organosilicate glass (SiCOH) with one methyl group to three Si (modelled as Si30C10O55H30), reaction Si-CH3 + HCl → Si-Cl + CH4 of one molecule with one Si-CH3 bond, at one 1.83 Å bond picked as typical, with the attacked Si bonded to 3 O and 1 C, and the leaving C to 3 H and 1 Si at angles of 109°, 111° and 112° to the bond / transition-state theory on r²SCAN+rVV10 (remark: not checked against measurements; the glass is a bond-switching model; no tunnelling or back reaction) / common logarithm of the preexponential factor A in s⁻¹ (T = 25 °C, zero-point contribution included) 12.5 / decadic logarithm of the rate coefficient in s⁻¹ for a molecule in the site neighbouring the bond at 400 °C -2.3 / log10(r/s⁻¹) for the per-bond rate r at 400 °C and an equilibrium gas pressure of 1 bar -7.9 / common logarithm of the preexponential factor A in s⁻¹ (T = 400 °C, zero-point contribution included) 12.5 / decadic logarithm of the rate coefficient in s⁻¹ for a molecule in the site neighbouring the bond at 900 °C 4.0 / log10(r/s⁻¹) for the per-bond rate r at 900 °C and an equilibrium gas pressure of 1 bar -2.1